Computed values

LDA on r2SCAN+rVV10 geometries gives a free-standing (001) film of 6 cation layers cut from polar orthorhombic (Pca21) HfO2 (polar axis c, 1×2 cell, with 2 × (OH⁻ added on the positive face and H⁺ added on the negative face), doped with 2 N for O and 1 O vacancy per 52 Å² cell, dopants in the outermost cation layer at the polarization's negative face) (remark: the same calculation in r2SCAN+rVV10 missed its lab check; the doped film is only metastable with the dopants in the middle; includes a rearrangement of a face with the dopants in the middle) a seg. energy w.r.t. film centre (negative = favourable) of -0.991 eV per N.

r2SCAN on r2SCAN+rVV10 geometries gives a freestanding ZnO thin film with (0001) orientation and 7 cation layers derived from the wurtzite structure (P63mc) (2×2 cell, with 2 × (OH⁻ added on the positive face and H⁺ added on the negative face), doped with 2 N for O and 1 O vacancy per 36 Å² cell, dopants in the outermost cation layer at the polarization's negative face) (remark: the same calculation in r2SCAN+rVV10 missed its lab check; unsure, as the film's gap is nearly or fully closed in r2SCAN+rVV10 with the dopants in the middle) a seg. energy w.r.t. film centre (negative = favourable) of -1.328 eV per N.

LDA on r2SCAN+rVV10 geometries gives a free-standing (100) film of 6 cation layers cut from polar orthorhombic (Pca21) ZrO2 (polar axis c, 1×2 cell, bare, doped with 1 N for O and 1 F for O per 51 Å² cell, dopants in the outermost cation layer) (remark: the same calculation in r2SCAN+rVV10 missed its lab check; the doped film is only metastable with the dopants in the middle) a seg. energy w.r.t. film centre (negative = favourable) of -0.856 eV per N.

PBEsol on r2SCAN+rVV10 geometries predicts that a free-standing (-111) film of 6 cation layers cut from monoclinic (P21/c) Hf0.5Zr0.5O2 (Hf and Zr in alternate planes, bare, doped with 1 N for O and 1 F for O per 44 Å² cell, dopants in the outermost cation layer) (remark: the same calculation in r2SCAN+rVV10 missed its lab check) has a seg. energy w.r.t. film centre (negative = favourable) of -0.694 eV per N.